Computed values

We ran HSE03 on the orthorhombic Sc3As2S (010) surface [Immm] (8.0 Å film) and found that its workfunction is 3.3 eV.
We ran vdW-DF on the (110) surface of Hf4CuZn [P4/mmm] (6.7 Å film) and found that its workfunction is 3.6 eV.